1. trigonal SiC (P3m1), point defect B_C (site 4 of 5), 1 in 20: r²SCAN lattice parameter along the a axis 3.085 Å, lattice constant c 12.67 Å, avg. dopant–NN distance (4 neighbors) 1.944 Å, relative change in volume per atom 1.132 %
2. trigonal SnGeSi (P3m1): r²SCAN lattice parameter along the a axis 4.164 Å, lattice constant c 10.26 Å
3. C2Si3 (Cm), B substituting for Si (site 2 of 6), 4.17% B: GGA-PBEsol lattice parameter along the a axis 16.94 Å, lattice constant b 3.119 Å, lattice constant c 4.593 Å, mean shortest interatomic distance from the doping site 1.663 Å, relative change in volume per atom -1.932 %
4. InAlN2 (Cm): GGA-PBE lattice parameter along the a axis 12.29 Å, lattice constant b 3.334 Å, lattice constant c 7.984 Å
5. orthorhombic MnFe2Co2Ni7 (Pmmm): GGA-PBE lattice parameter along the a axis 3.531 Å, lattice constant b 3.591 Å, lattice constant c 10.59 Å
6. orthorhombic Ga2AlP2Sb (Imm2), point defect Fe_Ga (next to 2 P and 2 Sb), under -2.25% of biaxial strain in the (001) plane ({001} on the underlying tetragonal axes), 1 in 10: GGA-PBEsol lattice parameter along the a axis 3.920 Å, lattice constant b 3.922 Å, lattice constant c 17.43 Å, avg. dopant–NN distance (4 neighbors) 2.337 Å, relative change in volume per atom 0.178 %
7. MnS (R-3m), Sb substituting for Mn, 1 in 14: GGA-PBEsol lattice parameter along the a axis 3.595 Å, lattice constant c 8.778 Å, avg. dopant–NN distance (6 neighbors) 2.661 Å, relative change in volume per atom 2.175 %